BiHf in No. 63 by r2SCAN meta-GGA → density 13.06 g/cm³, energy above competing phases -10 meV/atom, cohesive energy 4.57 eV/atom, states at Fermi level 0.49 per eV per atom
TiRu2Be in Fm-3m by GGA-PBE → density 8.34 g/cm³, energy above competing phases 113 meV/atom, cohesive energy 6.01 eV/atom, states at Fermi level 1.22 per eV per atom
ThMgN2 in No. 166 by r2SCAN meta-GGA → formation energy -1.32 eV per atom
chalcopyrite zinc tin diarsenide by r²SCAN, of the electrons alone, at long wavelengths → birefringence 0.001, refractive index 3.690
AgLuSe2 in No. 164 by r2SCAN meta-GGA → electronic permittivity 8.61
Mg2Rb3H7 in No. 139 by G0W0 from r²SCAN (with r²SCAN's spin-orbit coupling added) → calculated least direct gap by G0W0 with spin-orbit coupling 6.16 eV, calculated excess of the least direct gap over the band gap by G0W0 with spin-orbit coupling 0.32 eV
Rh2La3P in No. 65 by r2SCAN meta-GGA → formation energy -1.04 eV per atom
NaSi2N3 in No. 36 by r²SCAN+rVV10 → electron effective mass 0.42 electron masses
AlB2-type CaGa2 in P6/mmm by r²SCAN, for the best-conducting or the mean polarisation → energy of the lowest plasmon for the best-conducting or the mean polarisation 13.06 eV
LiAs in P212121 by HSE06 hybrid DFT → calculated least direct gap 1.52 eV
Cd2Bi4O7I2 in No. 4 by r²SCAN+D4 (remark: without LO-TO splitting) → highest zone-center phonon 549 cm⁻¹
NbSe2Br2 in No. 2 by r²SCAN+rVV10 → magnetic moment 0.00 μB per atom